compound & space group & case & functional & result \\
\hline
NaAlSi & P4/nmm & -2% biaxial strain parallel to (001) & GGA-PBEsol & density of states within about 0.2 eV of the Fermi energy 0.172 states/eV per atom; orientationally averaged unscreened plasma frequency 1.824 eV; ω$_p$ (basal plane) 2.210 eV; Drude ħω_p (c-axis component) 0.462 eV; ⟨ρλ⟩ (orientational average) 58.92 10⁻¹⁶ Ω m²; resistivity–mean free path product in the basal plane 41.05 10⁻¹⁶ Ω m² \\
Pt$_2$Si & I4/mmm & +1.5% biaxial strain parallel to (001) & PW91 & density of states within about 0.2 eV of the Fermi energy 0.340 states/eV per atom; Fermi-surface average of v$_F$ 7.902 10⁵ m/s \\